Calculated properties

At the rev-vdW-DF2 with spin-orbit coupling level, a 5-layer stack of BN in Ab Ca Ab Ba Ab stacking (sites lettered from the bottom, anions in capitals) (remark: not checked against measurements) shows a change in average atomic-site electrostatic potential from layer 1 to layer 2 (numbered from the bottom up) of -103.1 mV, a change in average atomic-site electrostatic potential from layer 2 to layer 3 (numbered from the bottom up) of 136.0 mV, a change in average atomic-site electrostatic potential from layer 3 to layer 4 (numbered from the bottom up) of 2.9 mV and a change in average atomic-site electrostatic potential from layer 4 to layer 5 (numbered from the bottom up) of -28.4 mV.
According to rev-vdW-DF2 with spin-orbit coupling, AbA/CaC/AbA-stacked 3-layer WS2 (stacking sequence read from the bottom up, capital letters denote anions) (remark: not checked against measurements) has a change in average atomic-site electrostatic potential from layer 1 to layer 2 (numbered from the bottom up) of 67.8 mV and a change in average atomic-site electrostatic potential from layer 2 to layer 3 (numbered from the bottom up) of -67.8 mV.
At the rev-vdW-DF2 with spin-orbit coupling level, a 5-layer stack of MoS2 in AbA BcB AbA BcB CbC stacking (stacking sequence read from the bottom up, capital letters denote anions) (remark: not checked against measurements) shows a change in average atomic-site electrostatic potential from layer 1 to layer 2 (numbered from the bottom up) of -51.1 mV, a change in average atomic-site electrostatic potential from layer 2 to layer 3 (numbered from the bottom up) of 60.2 mV, a change in average atomic-site electrostatic potential from layer 3 to layer 4 (numbered from the bottom up) of -62.1 mV and a change in average atomic-site electrostatic potential from layer 4 to layer 5 (numbered from the bottom up) of -10.3 mV.